{"compound": "α-cristobalite SiO2(101) with a single-silanol density of 4.9 nm⁻²", "system": "band of the Si-O stretch of OH bonded to Si (mixed with the motion of the slab's own bonds; one mode per cell) at the reacting site before the step O-SiH2I* + H2O → O-SiH2(OH)* + HI (earlier: SiH2I2 binds at O-H and loses I as HI), 1.6 nm² cell", "method": "DFT-PBEsol", "average bond length for the stretching mode [Å]": 1.635}
{"compound": "melt-quenched amorphous InGaZnO4 (quench rate 270 K/ps)", "system": "O atom (bonded to 1 In, 1 Ga and 1 Zn; 3.62 Å from the defect) at an O vacancy holding two H (charge 0; as two H on metals; the missing O was bonded to 3 Zn; nearest metals Zn at 1.6 Å, Zn at 2.1 Å, Zn at 2.3 Å, Zn at 3.1 Å and In at 3.7 Å)", "method": "HSE06 on r2SCAN geometries", "remark": "such values missed their lab check; a learned potential made the glass", "electric quadrupole coupling constant C_Q of the O-17 nucleus [MHz]": 3.66}
{"compound": "a-AlF3", "system": "reaction AlH2* + F* + SiH4(g) → AlH3* + SiH3F(g) at a top Al atom (originally bonded to 5 F), 1.39 nm² cell", "method": "rev-vdW-DF2//r2SCAN+rVV10", "remark": "not checked against measurements; a state may be metastable; one site of one small amorphous model", "ΔE_uptake of the ligand [eV]": 1.04}
{"compound": "amorphous HfO2 film surface carrying 6.7 fluorine atoms per nm²", "system": "ligand transfer F* + AlCl(CH3)2 → Cl* + AlF(CH3)2, which hands Cl to a top Hf atom (originally bonded to 5 F and 1 O), 1.19 nm² cell", "method": "transition-state theory on ωB97M-V//r2SCAN+rVV10", "remark": "r2SCAN+rVV10 missed its lab check on barriers; a higher saddle may lie on the way; a lower path may exist; one patch of a glass that a learned potential made; the barrier may be largely the molecule's release from another site; the products lie above the transition state; the surface is metastable, as it has a lower form", "log10 k_ads→TS (s⁻¹) at 150 °C, adsorbed state as reactant": 4.4, "log10 k_ads→TS (s⁻¹) at 250 °C, adsorbed state as reactant": 5.9, "log10 k_ads→TS (s⁻¹) at 350 °C, adsorbed state as reactant": 6.9}